Computed values

PBE0-D3(BJ)//ωB97X-D3(BJ) predicts that the vapor-phase ligand metathesis of NbCl5 with Al(CH3)3 giving Nb(CH3)Cl4 and Al(CH3)2Cl (remark: not checked against measurements) has a TS enthalpy at 298 K relative to separated reactants (singlet pathway, step 2 of 2) of -62.0 kJ/mol.
HSE06 predicts that a Ru vacancy in a stack of amorphous SiO2 between Ru(0001) electrodes with 1.1 more O per nm² (in the electrode's outer plane at interface 1, at a site bonded to 1 O + 9 Ru, 10.5×10¹³ per cm²) (remark: one site in one model; run without spin; a hybrid's energy for a metal is a doubtful reference; not checked against measurements) has a formation energy at the electrode's Fermi level (against hcp Ru) of 1.14 eV.
HSE06 predicts that interstitial O near the interface of amorphous Al2O3 on amorphous InGa3Zn2O8 (0.9 Å into the amorphous InGa3Zn2O8 from interface 2, bonded to 1 Al + 1 In + 1 O at charge +2, bonded to 1 Ga + 1 In + 1 Zn at charge -2) (remark: one site in one model; includes a wider rearrangement of the stack; the defect moves or rebonds away from this site; not converged with the cell's size; its depth differs with its charge; this method missed its lab check; includes rebonding) has a ΔQ between the relaxed geometries of charge states 0 and -2 of 27.2 amu^½ Å.
HSE06 gives the point defect N_i in monoclinic gallium(III) oxide (in its lowest form at each charge) (remark: not checked against measurements) a donor level (0/+) above Ev of 2.15 eV, a pressure coefficient of the energy separation from the VBM up to the (+1/0) level of -5 meV/GPa and a pressure coefficient of EC − ε(+1/0) of 51 meV/GPa.